At the r2SCAN on r2SCAN+rVV10 geometries level, a free-standing (001) slab of polar orthorhombic (Pca21) Hf₀.₅Zr₀.₅O₂ with 6 cation layers (polar axis ∥ c, alternating Hf/Zr planes, 1 × (O → 2 F) per face per 26 Å², +/− faces from as-cut P) (remark: not checked against measurements; the film left that phase as it relaxed, and what it became depends on the search) shows an area-normalized excess energy ΔE/2A (average of both faces, relative to the crystal and free HF and H₂O at 0 K) of -0.043 J/m2, an energy measured from bulk monoclinic (P21/c) and reservoirs of free HF and H₂O at 0 K of 43.6 meV per cation and a vacuum level of the positively polarized surface relative to the negatively polarized surface of -0.16 eV.